Calculated properties

Ge$_2$Ni$_9$Sc (#123) by r2SCAN -> magnetization 0.080 T, DOS spin polarization at E$_F$ -57 %
Ba$_3$Bi$_2$O$_{16}$P$_4$ (#15) by r2SCAN -> electron DOS mass m$_{de}$ 7.0 m_e, N$_c$ at 300 K 4.6e+20 cm⁻³, spacing of the two lowest CBs 0.01 eV, m$_h$* 26 m_e, density of states effective mass of holes 18 m_e, N$_v$ at 300 K 1.8e+21 cm⁻³
CaIrZn$_{11}$ (#12) by r2SCAN -> average volume per atom 15.4 Å^3/atom
In$_2$LaSr (#47) by r2SCAN -> average Sr Bader charge 1.27 e, average La Bader charge 1.16 e, average In Bader charge -1.21 e
Pd$_2$Pt$_2$S$_3$Se (#115) by r2SCAN -> shear modulus G 24.7 GPa, elastic modulus 69.3 GPa, transverse contraction ratio 0.40, density ρ 8.31 g/cm³, bulk modulus of elasticity 112 GPa, elastic anisotropy index Aᵁ 3.8
CaCs$_2$H$_6$Ru (#164) by r2SCAN -> average Cs Bader charge 0.79 e, average Ca Bader charge 1.47 e, average Ru Bader charge 0.17 e, average H Bader charge -0.53 e
Mn2NiPd5 (I4/mmm) by r2SCAN -> avg. Bader vol. (Mn) 10.7 Å³, avg. Bader vol. (Ni) 12.4 Å³, avg. Bader vol. (Pd) 16.1 Å³
M-type ytterbium orthotantalate by r2SCAN -> N$_v$ at 300 K 1.1e+20 cm⁻³, energy separation to the next valence band of the same spin 0.01 eV, splitting between the highest spin-up and highest spin-down valence states 0.28 eV
Ag$_3$Ni$_2$O$_6$Rh (#12) by HSE06 -> maximum magnitude of the atomic-sphere moment μ(Ni) 1.57 μ_B, maximum magnitude of the atomic-sphere moment μ(Rh) 0.61 μ_B, maximum magnitude of the atomic-sphere moment μ(Ag) 0.12 μ_B
Ir$_2$PdSc$_4$Zn (#166) by r2SCAN -> calculated E$_g$ (with SOC) 0.00 eV
Hf12TiAl3 (P4/mmm) by r2SCAN -> ε$_2$^inter(0.5 eV) 83, ε$_2$^inter(0.75 eV) 63, ε$_2$^inter(1 eV) 51, ε$_2$^inter(1.25 eV) 44, ε$_2$^inter(1.5 eV) 32, ε$_2$^inter(2 eV) 23
Ga$_6$Mg$_5$Zn (#71) by r2SCAN -> unscreened plasma frequency 8.81 eV, v$_F$,rms 13.0 ×10⁵ m/s, ρ$_{0λ}$ product 8.61 ×10⁻¹⁶ Ω m², minimum plasma frequency 7.99 eV, largest intraband plasma frequency 9.25 eV, best-axis ρλ 7.84 ×10⁻¹⁶ Ω m²